DFT results

| crystal | symmetry | system | functional | remark | mean electron mass [m_e] |
|---|---|---|---|---|---|
| epsilon-molybdenum trioxide | - | strained +1.5% in shear between [100] and [010] | vdW-DF-C09 | doubtful | 0.94 |
| Pt2SnSe6 | C2/m | uniaxial [010] strain of -0.5% | r2SCAN+D3(BJ) | - | 0.42 |